DFT results

the hexagonal RuScSi(11-21) surface was studied in RPBE, where its Ea(N2(g) dissociative adsorption, RPBE) equals 0.55 eV, its dissociation barrier of adsorbed N2 (RPBE) equals 0.92 eV, its ETS for N2 dissociation in RPBE equals 0.55 eV, its DFT-RPBE adsorption energy Ead of molecularly adsorbed N2 equals -0.37 eV and its E_ads(dissociated N2, adjacent fragments, RPBE) equals -1.14 eV.
Within RPBE, a (103) slab of scandium nickel silicide ScNi2Si2 (I4/mmm) (remark: on (103), nearest to Si) is found to have an Ea(N2(g) dissociative adsorption, RPBE) of 1.23 eV, a dissociation barrier of adsorbed N2 (RPBE) of 1.51 eV, an ETS for N2 dissociation in RPBE of 1.23 eV and an E_ads(dissociated N2, adjacent fragments, RPBE) of 0.01 eV.
Within RPBE, the (001) surface of KSrRu4P4 (Cmmm) is found to have an Ea(N2(g) dissociative adsorption, RPBE) of 2.31 eV, a dissociation barrier of adsorbed N2 (RPBE) of 2.65 eV, an ETS for N2 dissociation in RPBE of 2.31 eV and a DFT-RPBE adsorption energy Ead of molecularly adsorbed N2 of -0.35 eV.
Within RPBE, a (112) slab of samarium iridium silicide SmIrSi (I41md) is found to have an Ea(N2(g) dissociative adsorption, RPBE) of 1.36 eV, a dissociation barrier of adsorbed N2 (RPBE) of 1.61 eV, an ETS for N2 dissociation in RPBE of 1.36 eV and a DFT-RPBE adsorption energy Ead of molecularly adsorbed N2 of -0.25 eV.
A (001) slab of samarium cobalt boride SmCo2B2 (I4/mmm) was studied in RPBE, where its Ea(N2(g) dissociative adsorption, RPBE) equals 0.99 eV, its DFT-RPBE adsorption energy Ead of molecularly adsorbed N2 equals -0.45 eV and its E_ads(dissociated N2, adjacent fragments, RPBE) equals -1.46 eV.
the intermetallic CaDyNi4(111) surface (F-43m) was studied in RPBE, where its Ea(N2(g) dissociative adsorption, RPBE) equals 0.80 eV, its dissociation barrier of adsorbed N2 (RPBE) equals 1.73 eV, its ETS for N2 dissociation in RPBE equals 0.80 eV, its DFT-RPBE adsorption energy Ead of molecularly adsorbed N2 equals -0.93 eV and its E_ads(dissociated N2, adjacent fragments, RPBE) equals 0.68 eV.
Within RPBE, the intermetallic LaPdIn(11-21) surface (P-62m) (remark: on the LaPd side of (11−21), nearest to Pd) is found to have an Ea(N2(g) dissociative adsorption, RPBE) of 1.28 eV and an ETS for N2 dissociation in RPBE of 1.28 eV.
Within RPBE, the intermetallic LaNiGa2(010) surface (Cmcm) (remark: on (010), nearest to Ga) is found to have an Ea(N2(g) dissociative adsorption, RPBE) of 0.91 eV, a dissociation barrier of adsorbed N2 (RPBE) of 1.51 eV, an ETS for N2 dissociation in RPBE of 0.91 eV and an E_ads(dissociated N2, adjacent fragments, RPBE) of -0.90 eV.
A (111) slab of plutonium iron carbide PuFeC2 (Amm2) was studied in RPBE (remark: on the PuFe side of (111), nearest to Fe), where its Ea(N2(g) dissociative adsorption, RPBE) equals 1.12 eV, its dissociation barrier of adsorbed N2 (RPBE) equals 1.34 eV and its ETS for N2 dissociation in RPBE equals 1.12 eV.
A (103) slab of erbium nickel silicide ErNi2Si2 (I4/mmm) was studied in RPBE (remark: on (103), nearest to Si), where its Ea(N2(g) dissociative adsorption, RPBE) equals 1.21 eV, its dissociation barrier of adsorbed N2 (RPBE) equals 1.47 eV, its ETS for N2 dissociation in RPBE equals 1.21 eV and its E_ads(dissociated N2, adjacent fragments, RPBE) equals -0.24 eV.
A (11-20) slab of titanium vanadium ruthenium germanide TiV2Ru5Ge2 (R3m) was studied in RPBE (remark: on (11−20), nearest to Ru), where its Ea(N2(g) dissociative adsorption, RPBE) equals 0.18 eV.